Computed values

Q: What does PBEsol give for Al2TlZr (P4/mmm)?
A: The E_f is -0.2 eV/atom.

Task: estimate the OFR2 result for Ni2CoRu (Imm2) (remark: doubtful: it includes the strain energy of another functional's geometry).
Answer: E_f 0.1 eV/atom

Task: estimate the rVV10 result for GeH2Br2 (dibromogermane) (C2/m) (on the lattice of GeH2Cl2).
Answer: conduction-band effective mass 0.38 m0

Q: What does PBEsol give for Ru4ZrTi3 (C2/m)?
A: The B_0 is 221 GPa.

Q: What does r2SCAN give for Nb4Ta3Mo2 (P-3m1)?
A: The elastic tensor component C44 is 53.13 GPa, the VRH Poisson's ratio is 0.394, the polycrystalline longitudinal elastic wave velocity v_l is 4.751 km/s, the v_t (polycrystal) is 1.989 km/s and the Debye temperature Θ_D from the average sound velocity is 258.6 K.

Task: estimate the OFR2 result for GaMoTi4 (P4/mcc).
Answer: V/N 17 Å³ per atom

Task: estimate the PBEsol result for CuCAsS (R3m) (remark: without LO-TO splitting).
Answer: highest-frequency Γ mode without LO–TO splitting 1294 cm⁻¹

Task: estimate the HSE06 result for Al2Ga2PAs3 (P3m1) (+1% uniaxial strain along [0001]).
Answer: conduction-band effective mass 0.32 m0